According to rev-vdW-DF2, AgPt [P4/mmm] (remark: doubtful: the cell and its end members may not have kept one structure) has a ΔH_mix from the Fm-3m end members Ag and Pt of 73.66 meV atom⁻¹.